Computed values

Calculations on an O atom (bonded to 3 Ga at 1.86 to 2.05 Å) in amorphous InGaZnO4 generated with a cooling rate of 3 K/ps (quenched structure 5, no defects) with r2SCAN meta-GGA (remark: such values missed their lab check; a learned potential made the glass) yield a quadrupole coupling C_Q of ¹⁷O of 3.41 MHz and a field-gradient asymmetry η of 0.62. Calculations on an O atom (bonded to 4 In at 2.15 to 2.55 Å) in amorphous In2O3 (quenched structure 2, no defects) with r2SCAN with semicore states (remark: such values missed their lab check; a learned potential made the glass) yield a quadrupole coupling C_Q of ¹⁷O of 2.68 MHz. With LAK on r2SCAN geometries, we obtain for an O atom (of a hydroxyl; neighbours Ga at 1.90 Å (which has 5 O), Ga at 2.00 Å (6 O); H at 0.963 Å; 0.96 Å from the defect) at interstitial H (charge -1; as a hydroxyl; nearest metals Ga at 2.4 Å, Ga at 2.4 Å, Ga at 2.5 Å, In at 2.7 Å and In at 2.9 Å) in amorphous 1:4:1 indium-gallium-zinc oxide (remark: such values missed their lab check; a learned potential made the glass; metals trap two of the electrons, and in HSE06 such forms are almost never as stable as charge +1; includes a lasting rearrangement of the glass; the sign means little, as η is near 1) a quadrupole coupling C_Q of ¹⁷O of 7.50 MHz and a field-gradient asymmetry η of 0.91. Calculations on an O atom (bonded to 3 In and 1 Ga at 2.00 to 2.26 Å) in amorphous 2:3:1 indium-gallium-zinc oxide (quenched structure 1, no defects) with r2SCAN meta-GGA (remark: such values missed their lab check; a learned potential made the glass) yield a quadrupole coupling C_Q of ¹⁷O of -3.81 MHz and a field-gradient asymmetry η of 0.42. Calculations on an O atom (bonded to 2 In and 1 Ga at 1.83 to 2.18 Å) in a-InGaO (In:Ga = 3:1) (quenched structure 3, no defects) with r2SCAN meta-GGA (remark: such values missed their lab check; a learned potential made the glass) yield a quadrupole coupling C_Q of ¹⁷O of 6.20 MHz and a field-gradient asymmetry η of 0.35. With HSE06 on r2SCAN geometries, we obtain for an O atom (bonded to 2 In and 1 Ga; 3.38 Å from the defect) at interstitial H (charge -1; as H on metal; nearest metals In at 1.9 Å, In at 1.9 Å, In at 2.9 Å, Zn at 3.3 Å and Ga at 3.4 Å) in amorphous 2:1:1 indium-gallium-zinc oxide (remark: such values missed their lab check; a learned potential made the glass; usually not the lowest form at this charge) a quadrupole coupling C_Q of ¹⁷O of 3.44 MHz. With r2SCAN meta-GGA, we obtain for an O atom (bonded to 2 In, 1 Ga and 1 Zn; 3.94 Å from the defect) at interstitial H (charge -1; as a hydroxyl; nearest metals Zn at 2.4 Å, Zn at 2.4 Å, Ga at 3.1 Å, In at 3.4 Å and Ga at 3.4 Å) in amorphous 1:1:4 indium-gallium-zinc oxide (remark: such values missed their lab check; a learned potential made the glass; metals trap two of the electrons, and in HSE06 such forms are almost never as stable as charge +1; the sign means little, as η is near 1) a quadrupole coupling C_Q of ¹⁷O of 2.56 MHz and a field-gradient asymmetry η of 0.96. With r2SCAN meta-GGA, we obtain for an O atom (of a hydroxyl; neighbours Ga at 1.94 Å (which has 4 O), Zn at 2.05 Å (4 O), Zn at 2.21 Å (5 O); H at 0.998 Å; 1.0 Å from the defect) at interstitial H (charge +1; as a hydroxyl; nearest metals Ga at 2.4 Å, Zn at 2.5 Å, Zn at 2.6 Å, Zn at 2.8 Å and Ga at 2.9 Å) in amorphous 1:1:2 indium-gallium-zinc oxide (remark: such values missed their lab check; a learned potential made the glass) a quadrupole coupling C_Q of ¹⁷O of -4.44 MHz and a field-gradient asymmetry η of 0.53.